| Crystal | Symmetry | Case | observed | Functional | Remark | Result |
|---|---|---|---|---|---|---|
| Au4In3Sb | Pmm2 | point defect Hg_Au (next to 2 Au, 3 In and 4 Sb), dopant: Hg, 6.25% | - | DFT-r2SCAN | - | mean density of states in a window of roughly ±0.4 eV centred on E_F 0.318 states/eV per atom |
| La2YLuO6 | R3 | neutral point defect Lu_La (site 2 of 2), 30-atom host supercell | - | DFT-HSE06 | - | average outward relaxation of the first-neighbor shell around the defect -0.141 Å; maximum host-atom displacement Δr_max 0.192 Å |
| VTiSi4 | F222 | (110) surface, 8.1 Å film | - | DFT-r2SCAN | doubtful: it includes the strain energy of another functional's geometry | surface energy γ 2.47 J/m^2 |
| InCrGaF6 | C2 | neutral point defect V_F (site 1 of 3), 27-atom host supercell | - | DD-r2SCANH | - | calculated max. energy gap near E_F 4.649 eV; calculated E_LUMO − E_HOMO 4.649 eV; total spin magnetic moment of the cell 11 Bohr magnetons; largest single-site spin moment (m_max) 3.394 Bohr magnetons |
| Nb14VSn | P4/mmm | neutral point defect Vac_Nb (site 2 of 5), relative to the pure elements, supercell of 32 atoms | - | vdW-DF2 | doubtful: it includes the strain energy of another functional's geometry | ΔE_f 1.36 eV |
| RbNa2Bi(1 1 0) | Fm-3m | film thickness 8.5 Å | - | DFT-HSE06 | doubtful: the gap is so narrow that the bands may be crossed or inverted | calculated bandgap energy 0.14 eV |
| chalcopyrite AgAlS2 | I-42d | point defect Hg_Al, 1 out of 8 | undoped AgAlS2 (chalcopyrite, I-42d): band gap 3.13 eV | DFT-PBEsol | doubtful: the moment doesn't fit the electron count, so bands are partly filled on this k-mesh | calculated max. energy gap near E_F 1.528 eV; calculated E_LUMO − E_HOMO 0.000 eV |
| Sn5Te6(1 1 0) | C2/m | film thickness 12.4 Å | - | HSEsol | doubtful: it includes the strain energy of another functional's geometry | surface energy γ 0.22 J/m^2 |
| In2S2Te | I4_1md | point defect O_S, 1 out of 12 | - | DFT-HSE06 | - | energy of substitution -1.03 eV |
| Mg3GaSn4 | Pmmm | point defect Zn_Ga, 1 out of 4 | - | DFT (LDA) | doubtful | mean density of states in a window of roughly ±0.4 eV centred on E_F 0.396 states/eV per atom |
| Sn3Ge6Si | Cm | point defect Sb_Ge (site 2 of 6), 1 out of 18 | - | DFT-PBEsol | - | mean density of states in a window of roughly ±0.4 eV centred on E_F 0.186 states/eV per atom |
| FeCo3Pt4 | I4/mmm | point defect Ir_Co (next to 4 Co and 8 Pt), 1 out of 12 | - | DFT-PBEsol | - | energy of substitution 0.42 eV |
| Ta2NbV3Ge4 | Amm2 | - | - | DFT-r2SCAN | - | mean density of states in a window of roughly ±0.4 eV centred on E_F 0.668 states/eV per atom; alloy formation enthalpy from the P4/mbm parent compounds TaNb2Ge2 and TaV2Ge2 13.94 meV/atom |
| HfRhAl(0 1 0) | Pnma | film thickness 8.5 Å | - | DFT-PBEsol | - | mean density of states in a window of roughly ±0.2 eV centred on E_F 0.599 states/eV per atom |
| RuCuAl6 | P2/m | neutral point defect V_Ru, 32-atom host supercell | - | DFT-r2SCAN | - | average outward relaxation of the first-neighbor shell around the defect -0.031 Å; maximum host-atom displacement Δr_max 0.062 Å |
| Pt3Sn4(0 0 1) | C2/m | film thickness 5.4 Å | - | HSE12s | - | calculated bandgap energy 0.00 eV |
| CuAl7 | P1 | neutral point defect Cu_Al (next to 12 Al), 32-atom host supercell, Al-rich regime | - | PET-MAD-S 1.6 (machine-learned potential) | - | ΔE_f -0.19 eV |
| PbCd2HgSe4 | I-42m | - | - | DFT (LDA) | doubtful: it includes the strain energy of another functional's geometry | formation energy -0.33 eV/atom |
| L10 NiPt | - | point defect Ru_Ni, 1 out of 16 | - | DFT-PBEsol | doubtful | total spin magnetic moment of the cell 13.77 Bohr magnetons |
| K2B2ZrO6 | R-3m | point defect Cs_K, 1 out of 8 | - | DFT-r2SCAN | - | unit cell dimension a 5.310 Å; c lattice constant 17.88 Å; mean dopant-site bond length (CN = 9) 2.989 Å; ΔV/V (per-atom volumes) 2.990 % |
| scheelite-type BaWO4 | - | point defect Re_W, 1 out of 4 | - | mBEEF | - | calculated max. energy gap near E_F 3.147 eV; calculated E_LUMO − E_HOMO 0.735 eV |
| P4N3Cl11 | R3 | point defect C_N, 1 out of 6 | - | DFT-r2SCAN | - | total spin magnetic moment of the cell 1 Bohr magnetons; largest single-site spin moment (m_max) 0.403 Bohr magnetons |
| Zr2TiAl3 | P6_3/mmc | - | - | HSE03 | - | calculated bandgap energy 0.00 eV |
| WAlO4 | C2/m | Zn substituting for Al, 16.7% Zn | - | OFR2 | - | total spin magnetic moment of the cell 1 Bohr magnetons; largest single-site spin moment (m_max) 0.370 Bohr magnetons |